{"compound": "amorphous Ga-Zn oxide (Ga:Zn = 5:1)", "system": "O atom (bonded to 2 Ga; to 2 Ga and 1 Zn without the defect; 3.59 Å from the defect) at an O vacancy (charge 0; the missing O was bonded to 2 Ga and 1 Zn; nearest metals Ga at 1.4 Å, Ga at 1.6 Å, Zn at 2.3 Å, Ga at 2.8 Å and Ga at 3.2 Å)", "method": "HSE06 on r2SCAN geometries", "remark": "such values missed their lab check; a learned potential made the glass", "quadrupole coupling C_Q of ¹⁷O [MHz]": -4.86}
{"compound": "amorphous InGaZnO4 (cooled at 270 K/ps)", "system": "O atom (bonded to 2 In and 1 Ga; 2.90 Å from the defect) at an O vacancy with one H 2.7 Å away (charge -1; as H on metal; the missing O was bonded to 1 In, 1 Ga and 1 Zn; the metals nearest to the vacant site are In at 1.3 Å, Ga at 1.6 Å, Zn at 2.7 Å, In at 3.1 Å and Ga at 3.4 Å)", "method": "LAK on r2SCAN geometries", "remark": "such values missed their lab check; a learned potential made the glass; metals trap two of the electrons, and in HSE06 such forms are almost never as stable as charge +1", "quadrupole coupling C_Q of ¹⁷O [MHz]": 4.08}
{"compound": "a-InGaO (In:Ga = 3:1)", "system": "O atom (bonded to 3 In at 2.05 to 2.12 Å), non-defective cell, melt-quench realization 5", "method": "LAK on r2SCAN geometries", "remark": "such values missed their lab check; a learned potential made the glass", "quadrupole coupling C_Q of ¹⁷O [MHz]": 4.14}
{"compound": "a-InGaO (In:Ga = 1:2)", "system": "O atom (bonded to 1 In and 2 Ga at 1.85 to 2.21 Å), non-defective cell, melt-quench realization 6", "method": "LAK on r2SCAN geometries", "remark": "such values missed their lab check; a learned potential made the glass", "quadrupole coupling C_Q of ¹⁷O [MHz]": 4.76}
{"compound": "amorphous In-Ga-Zn oxide (In:Ga:Zn = 3:1:1)", "system": "O atom (neighbours In at 2.12 Å (which has 5 O), In at 2.16 Å (5 O), In at 2.20 Å (6 O), In at 2.24 Å (5 O); 2.73 Å from the defect) at an O vacancy holding one H (charge -1; as H on metal; the missing O was bonded to 4 In; nearest metals In at 2.1 Å, In at 2.1 Å, In at 2.5 Å, In at 2.6 Å and In at 2.8 Å)", "method": "HSE06 on r2SCAN geometries", "remark": "such values missed their lab check; a learned potential made the glass; it may ionize in a larger cell; metals trap two of the electrons, and in HSE06 such forms are almost never as stable as charge +1", "quadrupole coupling C_Q of ¹⁷O [MHz]": -3.12, "field-gradient asymmetry η": 0.45}
{"compound": "amorphous In-Ga-Zn oxide (In:Ga:Zn = 1:3:6)", "system": "O atom (bonded to 1 Ga and 3 Zn at 1.86 to 2.08 Å), defect-free, quenched sample 6", "method": "r2SCAN with semicore states", "remark": "such values missed their lab check; a learned potential made the glass", "quadrupole coupling C_Q of ¹⁷O [MHz]": -3.13}
{"compound": "a-GaZnO (Ga:Zn = 2:1)", "system": "O atom (bonded to 4 Ga; 2.57 Å from the defect) at interstitial H (charge -1; as H on metal; nearest metals Ga at 1.7 Å, Ga at 1.8 Å, Zn at 2.7 Å, Zn at 3.0 Å and Ga at 3.1 Å)", "method": "r2SCAN", "remark": "such values missed their lab check; a learned potential made the glass; usually not the lowest form at this charge", "quadrupole coupling C_Q of ¹⁷O [MHz]": 3.04, "field-gradient asymmetry η": 0.54}
{"compound": "amorphous multicomponent oxide with In, Ga and Zn cations in a mole ratio of 2:1:2", "system": "O atom (bonded to 2 In and 1 Zn; 3.89 Å from the defect) at two interstitial H from a split H2 (charge 0; as one H on metal and a hydroxyl; the metals nearest to either H are In at 1.9 Å, Zn at 2.4 Å, Zn at 2.4 Å, Zn at 2.5 Å and Zn at 2.5 Å)", "method": "HSE06 on r2SCAN geometries", "remark": "such values missed their lab check; a learned potential made the glass", "quadrupole coupling C_Q of ¹⁷O [MHz]": -4.72}